First-principles data

We ran harmonic transition-state theory on optB88-vdW//rev-vdW-DF2 on MoO$_{2}$* → MoO* + O* on Mo(110) precovered with 10.7 O/nm² (A = 1.12 nm²) (remark: the same calculation in rev-vdW-DF2 missed its lab check on clean surfaces' barriers; the layer rearranges into a higher form than its reference, and a lower one may exist; the layer has a lower arrangement that the search missed; the barrier may be too high, as the path starts above the reactants' lowest state; the saddle has no imaginary mode on a rigid slab; the barrier may be too low, as DFT didn't follow the whole path) and found that its log₁₀ of the forward rate constant k$_{f}$ (s⁻¹) at 200 °C is 2.8, its log₁₀ of the forward rate constant k$_{f}$ (s⁻¹) at 300 °C is 4.4 and its log₁₀ of the forward rate constant k$_{f}$ (s⁻¹) at 400 °C is 5.5.
When the reaction Si3H8* → SiH3SiH2* + SiH3* on Si-terminated tetragonal MoSi2(112) is calculated with harmonic transition-state theory on optB88-vdW//rev-vdW-DF2 (remark: the same calculation in rev-vdW-DF2 missed its lab check on barriers), the log₁₀ of the forward rate constant k$_{f}$ (s⁻¹) at 200 °C is 5.5, the log₁₀ of the forward rate constant k$_{f}$ (s⁻¹) at 300 °C is 6.6, the log₁₀ of the forward rate constant k$_{f}$ (s⁻¹) at 400 °C is 7.4, the common logarithm of the rate constant of the back reaction in s⁻¹ per site, at 300 °C and unit coverages is -4.6 and the log10 of the reactive sticking probability at 300 °C is -4.5.
We ran harmonic transition-state theory on rev-vdW-DF2 on the surface dissociation step NHCH$_{2}$CH$_{2}$N* + * → NCH$_{2}$CH$_{2}$N* + H* on Al/Ni-terminated NiAl(110) (remark: this method missed its lab check on barriers) and found that its log₁₀ of the forward rate constant k$_{f}$ (s⁻¹) at 200 °C is 4.4, its log₁₀ of the forward rate constant k$_{f}$ (s⁻¹) at 300 °C is 5.9, its log₁₀ of the forward rate constant k$_{f}$ (s⁻¹) at 400 °C is 7.1 and its common logarithm of the rate constant of the back reaction in s⁻¹ per site, at 300 °C and unit coverages is 4.2.
We ran harmonic transition-state theory on rev-vdW-DF2 on the reaction MoO2Cl2* + SiCl3* → MoO2Cl* + SiCl4* on Si-terminated Mo3Si(110) (remark: this method missed its lab check on barriers) and found that its log10 of the forward reaction rate per site in s⁻¹ at unit coverages and 200 °C is -2.6, its log10 of the forward reaction rate per site in s⁻¹ at unit coverages and 300 °C is 0.1, its log10 of the forward reaction rate per site in s⁻¹ at unit coverages and 400 °C is 2.0 and its common logarithm of the rate constant of the back reaction in s⁻¹ per site, at 300 °C and unit coverages is 8.7.
We ran harmonic transition-state theory on RPBE//rev-vdW-DF2 on Si(CH$_{3}$)$_{3}$(a) → Si(CH$_{3}$)$_{2}$(a) + CH$_{3}$(a) on the iridium (111) surface and found that its log₁₀ of the forward rate constant k$_{f}$ (s⁻¹) at 200 °C is 7.9, its log₁₀ of the forward rate constant k$_{f}$ (s⁻¹) at 300 °C is 8.7, its log₁₀ of the forward rate constant k$_{f}$ (s⁻¹) at 400 °C is 9.3 and its common logarithm of the rate constant of the back reaction in s⁻¹ per site, at 300 °C and unit coverages is 4.1.
When *CCHCH$_{2}$CC → *CCHCHCC + *H over Ru(0001) is calculated with harmonic transition-state theory on r2SCAN+rVV10//rev-vdW-DF2 (remark: the same calculation in rev-vdW-DF2 missed its lab check on barriers), the log₁₀ of the forward rate constant k$_{f}$ (s⁻¹) at 200 °C is 5.8, the log₁₀ of the forward rate constant k$_{f}$ (s⁻¹) at 300 °C is 7.0, the log₁₀ of the forward rate constant k$_{f}$ (s⁻¹) at 400 °C is 7.9 and the common logarithm of the rate constant of the back reaction in s⁻¹ per site, at 300 °C and unit coverages is 3.5.
When the fragmentation Ta(CH$_{3}$O)$_{2}$(NH$_{3}$)(a) → Ta(CH$_{3}$O)$_{2}$(a) + NH$_{3}$(a) on (10-11)-oriented ε-TaN with nitrogen termination is calculated with harmonic transition-state theory on RPBE//rev-vdW-DF2 (remark: the barrier may be too low, as DFT didn't follow the whole path), the log₁₀ of the forward rate constant k$_{f}$ (s⁻¹) at 200 °C is 8.8, the log₁₀ of the forward rate constant k$_{f}$ (s⁻¹) at 300 °C is 9.6, the log₁₀ of the forward rate constant k$_{f}$ (s⁻¹) at 400 °C is 10.2 and the common logarithm of the rate constant of the back reaction in s⁻¹ per site, at 300 °C and unit coverages is 2.4.
When the reaction CH3CCH* → CH3CC* + H* on Al-terminated γ-TiAl(110) is calculated with harmonic transition-state theory on RPBE//rev-vdW-DF2, the log₁₀ of the forward rate constant k$_{f}$ (s⁻¹) at 200 °C is 8.6, the log₁₀ of the forward rate constant k$_{f}$ (s⁻¹) at 300 °C is 9.4, the log₁₀ of the forward rate constant k$_{f}$ (s⁻¹) at 400 °C is 10.0, the common logarithm of the rate constant of the back reaction in s⁻¹ per site, at 300 °C and unit coverages is 6.5 and the log10 of the reactive sticking probability at 300 °C is 0.0.
When the surface step RhCl(CO)$_{2}$* + AlI$_{2}$* → Rh(CO)$_{2}$* + AlClI$_{2}$* on the Al/Rh-terminated (110) face of RhAl is calculated with harmonic transition-state theory on optB88-vdW//rev-vdW-DF2 (remark: the same calculation in rev-vdW-DF2 missed its lab check on barriers; a pose with a barely broken bond is lower; close to its periodic image, so may depend on the cell's size), the log10 of the forward reaction rate per site in s⁻¹ at unit coverages and 200 °C is 10.7, the log10 of the forward reaction rate per site in s⁻¹ at unit coverages and 300 °C is 11.1, the log10 of the forward reaction rate per site in s⁻¹ at unit coverages and 400 °C is 11.5 and the common logarithm of the rate constant of the back reaction in s⁻¹ per site, at 300 °C and unit coverages is 3.5.
We ran harmonic transition-state theory on rev-vdW-DF2 on the reaction H2* + Br* → HBr* + H* on Si-terminated C54-TiSi2(111) (remark: this method missed its lab check on barriers; DFT didn't follow the whole path) and found that its log10 of the forward reaction rate per site in s⁻¹ at unit coverages and 200 °C is 0.4, its log10 of the forward reaction rate per site in s⁻¹ at unit coverages and 300 °C is 2.0, its log10 of the forward reaction rate per site in s⁻¹ at unit coverages and 400 °C is 3.0 and its common logarithm of the rate constant of the back reaction in s⁻¹ per site, at 300 °C and unit coverages is 10.9.
We ran harmonic transition-state theory on r2SCAN+rVV10//rev-vdW-DF2 on CH$_{3}$N(CH$_{2}$)CCHN(CH$_{2}$)CH$_{2}$(ads) → CH$_{3}$N(CH)CCHN(CH$_{2}$)CH$_{2}$(ads) + H(ads) on Ni-terminated δ-Ni$_{2}$Si(100) (axes b < a < c) (remark: the same calculation in rev-vdW-DF2 missed its lab check on barriers) and found that its log₁₀ of the forward rate constant k$_{f}$ (s⁻¹) at 200 °C is 8.4, its log₁₀ of the forward rate constant k$_{f}$ (s⁻¹) at 300 °C is 9.2, its log₁₀ of the forward rate constant k$_{f}$ (s⁻¹) at 400 °C is 9.7 and its common logarithm of the rate constant of the back reaction in s⁻¹ per site, at 300 °C and unit coverages is 9.8.
When CCC* → C2* + C* on Al/Co-terminated CoAl(110) is calculated with harmonic transition-state theory on RPBE//rev-vdW-DF2 (remark: the program warned about an electronic state), the log₁₀ of the forward rate constant k$_{f}$ (s⁻¹) at 200 °C is -2.2, the log₁₀ of the forward rate constant k$_{f}$ (s⁻¹) at 300 °C is 0.4, the log₁₀ of the forward rate constant k$_{f}$ (s⁻¹) at 400 °C is 2.2 and the common logarithm of the rate constant of the back reaction in s⁻¹ per site, at 300 °C and unit coverages is 2.4.
We ran harmonic transition-state theory on optB88-vdW//rev-vdW-DF2 on the reaction CCCHO* + O* → CCCO* + OH* on Cu(111) (remark: the same calculation in rev-vdW-DF2 missed its lab check on barriers) and found that its log10 of the forward reaction rate per site in s⁻¹ at unit coverages and 200 °C is 5.3, its log10 of the forward reaction rate per site in s⁻¹ at unit coverages and 300 °C is 6.6, its log10 of the forward reaction rate per site in s⁻¹ at unit coverages and 400 °C is 7.6 and its common logarithm of the rate constant of the back reaction in s⁻¹ per site, at 300 °C and unit coverages is 3.4.
We ran harmonic transition-state theory on optB88-vdW//rev-vdW-DF2 on the reaction TiCl* + H* → Ti* + HCl* on Al-terminated Al$_{3}$Ti(110) (remark: the same calculation in rev-vdW-DF2 missed its lab check on barriers; a lower minimum lies just before the saddle) and found that its log10 of the forward reaction rate per site in s⁻¹ at unit coverages and 200 °C is -11.0, its log10 of the forward reaction rate per site in s⁻¹ at unit coverages and 300 °C is -6.7 and its log10 of the forward reaction rate per site in s⁻¹ at unit coverages and 400 °C is -3.7.
When the reaction CH2NH* → CHNH* + H* on Co/Si-terminated CoSi(100) is calculated with harmonic transition-state theory on rev-vdW-DF2 (remark: this method missed its lab check on barriers), the log₁₀ of the forward rate constant k$_{f}$ (s⁻¹) at 200 °C is 6.2, the log₁₀ of the forward rate constant k$_{f}$ (s⁻¹) at 300 °C is 7.5, the log₁₀ of the forward rate constant k$_{f}$ (s⁻¹) at 400 °C is 8.4, the common logarithm of the rate constant of the back reaction in s⁻¹ per site, at 300 °C and unit coverages is 10.6 and the log10 of the reactive sticking probability at 300 °C is 0.0.
We ran harmonic transition-state theory on optB88-vdW//rev-vdW-DF2 on C2* → 2 C* on the Al-terminated Al$_{3}$Ta(110) surface (remark: the same calculation in rev-vdW-DF2 missed its lab check on barriers; a much lower path may exist) and found that its log₁₀ of the forward rate constant k$_{f}$ (s⁻¹) at 200 °C is -10.1, its log₁₀ of the forward rate constant k$_{f}$ (s⁻¹) at 300 °C is -6.0, its log₁₀ of the forward rate constant k$_{f}$ (s⁻¹) at 400 °C is -3.1 and its common logarithm of the rate constant of the back reaction in s⁻¹ per site, at 300 °C and unit coverages is 4.1.
When the reaction AlBr* → Al* + Br* on Al/Sc-terminated Al3Sc(111) is calculated with harmonic transition-state theory on r2SCAN+rVV10//rev-vdW-DF2 (remark: the same calculation in rev-vdW-DF2 missed its lab check on barriers), the log₁₀ of the forward rate constant k$_{f}$ (s⁻¹) at 200 °C is 9.1, the log₁₀ of the forward rate constant k$_{f}$ (s⁻¹) at 300 °C is 9.7, the log₁₀ of the forward rate constant k$_{f}$ (s⁻¹) at 400 °C is 10.1, the common logarithm of the rate constant of the back reaction in s⁻¹ per site, at 300 °C and unit coverages is 8.9 and the log10 of the reactive sticking probability at 300 °C is 0.0.
When adsorbed RuO$_{3}$(OH) + adsorbed H → adsorbed RuO$_{3}$ + adsorbed H$_{2}$O on Al-terminated RuAl(100) is calculated with harmonic transition-state theory on optB88-vdW//rev-vdW-DF2 (remark: the same calculation in rev-vdW-DF2 missed its lab check on barriers; a much lower path may exist; probably too high; only an estimate, as no saddle converged), the log10 of the forward reaction rate per site in s⁻¹ at unit coverages and 200 °C is -10.0, the log10 of the forward reaction rate per site in s⁻¹ at unit coverages and 300 °C is -5.7, the log10 of the forward reaction rate per site in s⁻¹ at unit coverages and 400 °C is -2.6 and the common logarithm of the rate constant of the back reaction in s⁻¹ per site, at 300 °C and unit coverages is 4.1.
We ran harmonic transition-state theory on r2SCAN+rVV10//rev-vdW-DF2 on CH$_{2}$* -> CH* + H* on RhSi(011) with the MnP structure, Si-terminated, in the b < a < c setting (remark: the same calculation in rev-vdW-DF2 missed its lab check on barriers) and found that its log₁₀ of the forward rate constant k$_{f}$ (s⁻¹) at 200 °C is -0.5, its log₁₀ of the forward rate constant k$_{f}$ (s⁻¹) at 300 °C is 1.9, its log₁₀ of the forward rate constant k$_{f}$ (s⁻¹) at 400 °C is 3.6 and its common logarithm of the rate constant of the back reaction in s⁻¹ per site, at 300 °C and unit coverages is 7.4.
When the surface dissociation step CH$_{3}$N* + * → CH$_{2}$N* + H* on N/Ti-terminated TiN(100) is calculated with harmonic transition-state theory on RPBE//rev-vdW-DF2, the log₁₀ of the forward rate constant k$_{f}$ (s⁻¹) at 200 °C is 0.0, the log₁₀ of the forward rate constant k$_{f}$ (s⁻¹) at 300 °C is 2.2, the log₁₀ of the forward rate constant k$_{f}$ (s⁻¹) at 400 °C is 3.7 and the common logarithm of the rate constant of the back reaction in s⁻¹ per site, at 300 °C and unit coverages is 8.9.
We ran harmonic transition-state theory on optB88-vdW//rev-vdW-DF2 on the reaction Rh(acac)(CO)2* → Rh(CH3C(O)CHC(CH2)O)(CO)2* + H* on Rh(111) precovered with 10.2 H per nm² (1.57 nm² cell, acac: acetylacetonate) (remark: the same calculation in rev-vdW-DF2 missed its lab check on clean surfaces' barriers; may be too fast, as any rise to the separated fragments isn't counted) and found that its log₁₀ of the forward rate constant k$_{f}$ (s⁻¹) at 200 °C is 7.9, its log₁₀ of the forward rate constant k$_{f}$ (s⁻¹) at 300 °C is 8.7, its log₁₀ of the forward rate constant k$_{f}$ (s⁻¹) at 400 °C is 9.2 and its log10 of the unblocked reaction probability per gas-surface encounter at 300 °C (no blocking by the layer) is 0.0.
When C–O bond scission of adsorbed CO to C* and O* on W(110) is calculated with harmonic transition-state theory on optB88-vdW//rev-vdW-DF2 (remark: the same calculation in rev-vdW-DF2 missed its lab check on barriers), the log₁₀ of the forward rate constant k$_{f}$ (s⁻¹) at 200 °C is 6.2, the log₁₀ of the forward rate constant k$_{f}$ (s⁻¹) at 300 °C is 7.3, the log₁₀ of the forward rate constant k$_{f}$ (s⁻¹) at 400 °C is 8.0, the common logarithm of the rate constant of the back reaction in s⁻¹ per site, at 300 °C and unit coverages is -8.0 and the log10 of the reactive sticking probability at 300 °C is 0.0.
We ran harmonic transition-state theory on rev-vdW-DF2 on the reaction MoO2(NH3)Br* → MoO2(HBr)(NH2)* on Mo/N-terminated β-Mo2N(001) (remark: this method missed its lab check on barriers; only an estimate, as no saddle converged) and found that its log₁₀ of the forward rate constant k$_{f}$ (s⁻¹) at 200 °C is -26.6, its log₁₀ of the forward rate constant k$_{f}$ (s⁻¹) at 300 °C is -19.4, its log₁₀ of the forward rate constant k$_{f}$ (s⁻¹) at 400 °C is -14.4 and its 300 °C reverse rate constant, log10(k/s⁻¹) is -8.3.
When the surface step IrCl(CO)$_{3}$* + AlI$_{2}$* → Ir(CO)$_{3}$* + AlClI$_{2}$* on the Al/Ir-terminated (110) face of IrAl is calculated with harmonic transition-state theory on RPBE//rev-vdW-DF2 (remark: only an estimate, as no saddle converged), the log10 of the forward reaction rate per site in s⁻¹ at unit coverages and 200 °C is 11.7, the log10 of the forward reaction rate per site in s⁻¹ at unit coverages and 300 °C is 11.9, the log10 of the forward reaction rate per site in s⁻¹ at unit coverages and 400 °C is 12.1 and the common logarithm of the rate constant of the back reaction in s⁻¹ per site, at 300 °C and unit coverages is -2.1.
We ran harmonic transition-state theory on rev-vdW-DF2 on *CH$_{2}$C(CH)OH → *CHC(CH)OH + *H over Ni(111) (remark: this method missed its lab check on barriers) and found that its log₁₀ of the forward rate constant k$_{f}$ (s⁻¹) at 200 °C is 9.2, its log₁₀ of the forward rate constant k$_{f}$ (s⁻¹) at 300 °C is 10.0, its log₁₀ of the forward rate constant k$_{f}$ (s⁻¹) at 400 °C is 10.5 and its common logarithm of the rate constant of the back reaction in s⁻¹ per site, at 300 °C and unit coverages is 7.8.
We ran harmonic transition-state theory on rev-vdW-DF2 on the dissociation of adsorbed CHNH into adsorbed CNH and adsorbed H on the Ru/Si-terminated (110) surface of CsCl-type RuSi (remark: this method missed its lab check on barriers) and found that its log₁₀ of the forward rate constant k$_{f}$ (s⁻¹) at 200 °C is 5.2, its log₁₀ of the forward rate constant k$_{f}$ (s⁻¹) at 300 °C is 6.6, its log₁₀ of the forward rate constant k$_{f}$ (s⁻¹) at 400 °C is 7.5 and its common logarithm of the rate constant of the back reaction in s⁻¹ per site, at 300 °C and unit coverages is 4.8.
We ran harmonic transition-state theory on optB88-vdW//rev-vdW-DF2 on the reaction SiBr2Cl* → SiBrCl* + Br* on Si-terminated tetragonal WSi2(112) (remark: the same calculation in rev-vdW-DF2 missed its lab check on barriers) and found that its log₁₀ of the forward rate constant k$_{f}$ (s⁻¹) at 200 °C is 10.0, its log₁₀ of the forward rate constant k$_{f}$ (s⁻¹) at 300 °C is 10.4, its log₁₀ of the forward rate constant k$_{f}$ (s⁻¹) at 400 °C is 10.7 and its common logarithm of the rate constant of the back reaction in s⁻¹ per site, at 300 °C and unit coverages is 6.8.
When the surface dissociation step SiClI$_{2}$* + * → SiI$_{2}$* + Cl* on Ni/Si-terminated NiSi(111) is calculated with harmonic transition-state theory on optB88-vdW//rev-vdW-DF2 (remark: the same calculation in rev-vdW-DF2 missed its lab check on barriers), the log₁₀ of the forward rate constant k$_{f}$ (s⁻¹) at 200 °C is 10.3, the log₁₀ of the forward rate constant k$_{f}$ (s⁻¹) at 300 °C is 10.7 and the log₁₀ of the forward rate constant k$_{f}$ (s⁻¹) at 400 °C is 11.0.
When the surface dissociation step SiH$_{3}$Cl* + * → SiH$_{3}$* + Cl* on Si/Ti-terminated Ti$_{5}$Si$_{3}$(0001) is calculated with harmonic transition-state theory on r2SCAN+rVV10//rev-vdW-DF2 (remark: the same calculation in rev-vdW-DF2 missed its lab check on barriers; run without spin, with rev-vdW-DF2's change with spin added; the program warned about an electronic state; an earlier saddle may be higher; it probably has a faster way to split; no saddle, and the path may rise further), the log₁₀ of the forward rate constant k$_{f}$ (s⁻¹) at 200 °C is 12.2, the log₁₀ of the forward rate constant k$_{f}$ (s⁻¹) at 300 °C is 12.3, the log₁₀ of the forward rate constant k$_{f}$ (s⁻¹) at 400 °C is 12.4, the common logarithm of the rate constant of the back reaction in s⁻¹ per site, at 300 °C and unit coverages is -1.1 and the log10 of the reactive sticking probability at 300 °C is 0.0.